Calculated properties

According to r2SCAN+rVV10, an F atom (bonded to Mo, and to 2 La of the surface; one of 2 alike) of intact adsorbed MoF6 on bare h-La₂O₃(0001) (coverage 0.83 per nm²) (remark: partly dissociated, with a bond stretched by over 18%; at best metastable, as a reacted form is lower; a bond of the surface opens) has an interatomic distance between bonded F and Mo atoms of 2.16 angstrom, a distance from F to the nearest surface La atom of 2.53 angstrom, a longest F–La(surf) bond length of 2.55 angstrom and a height relative to the topmost heavy atom of the surface before adsorption of 0.9 angstrom.